First-principles data

La<sub>4</sub>PdPt<sub>3</sub>P<sub>2</sub>As<sub>2</sub>O<sub>4</sub> [Fmm2]
functional: MACE-MPA-0 (machine-learned potential)
volume per atom: 18 Å³ per atom